Simulation summary

formula; symmetry; method; result
Zr3O2; R-3c; DFT (r2SCAN); "rms group velocity of electrons at the Fermi energy 3.04 10⁵ m/s; plasma frequency ωp along a 1.46 eV; intraband plasma frequency for b-axis polarisation 1.46 eV; intraband plasma frequency for c-axis polarisation 1.92 eV"
stannite Ag2CdGeSe4; I-42m; DFT (r2SCAN); calculated energy gap 0.29 eV